Crystal	Space group	System	Functional	Result
V6CrRu	Cmmm	at 5 GPa	DFT-PBEsol	theoretical band gap 0.00 eV
Sc5RhPd4	P4/mmm	-	OFR2	average DOS within approximately ±0.2 eV of the Fermi level 0.597 states/eV per atom
Cd2HgS2Te	Cm	-	DFT-HSE06	theoretical min. direct gap 0.915 eV
Ta4Ga3Al	Pmm2	+0.5% uniaxial strain along [001]	DFT-r2SCAN	mean atomic volume 16.3 Å^3/atom